* Os$_2$Al$_3$ in #139, Al-rich by 0.2 at.%: PBEsol + transition-state theory with r2SCAN vibrations (remark: the same calculation in r2SCAN missed its lab check on diffusion in compounds; a lower path may exist; uses lower magnetic states in which it wasn't relaxed) activation energy for net-transport (non-tracer) diffusion of Os along the c axis at 300 °C 3.55 eV, log₁₀(D$_c$ / cm² s⁻¹) for net Os transport at 100 °C (non-tracer) -52.4, log₁₀(D$_c$ / cm² s⁻¹) for net Os transport at 300 °C (non-tracer) -35.7, log₁₀(D$_c$ / cm² s⁻¹) for net Os transport at 400 °C (non-tracer) -31.0